CaMoON₂ in P1, #1 / r2SCAN meta-GGA / shear modulus μ 69.9 GPa / Young's modulus of elasticity 177 GPa / Poisson's ratio σ 0.27 / D_calc 4.86 g cm⁻³ / bulk modulus −V(∂P/∂V) 118 GPa / universal anisotropy factor AU 0.87
WCoPt6 in C2/m / r2SCAN meta-GGA / shear modulus μ 101 GPa / Young's modulus of elasticity 269 GPa / Poisson's ratio σ 0.33 / D_calc 19.7 g cm⁻³ / bulk modulus −V(∂P/∂V) 267 GPa / universal anisotropy factor AU 0.81
Y₁₂Co₆Ni in Im3̄, #204 / r2SCAN meta-GGA / shear modulus μ 22.0 GPa / Young's modulus of elasticity 57.6 GPa / Poisson's ratio σ 0.31 / D_calc 5.50 g cm⁻³ / bulk modulus −V(∂P/∂V) 51.1 GPa / universal anisotropy factor AU 0.14
Pt₂Cu₅Au₂ in C2/m, #12 / r2SCAN meta-GGA / shear modulus μ 50.1 GPa / Young's modulus of elasticity 138 GPa / Poisson's ratio σ 0.37 / D_calc 14.8 g cm⁻³ / bulk modulus −V(∂P/∂V) 182 GPa / universal anisotropy factor AU 1.1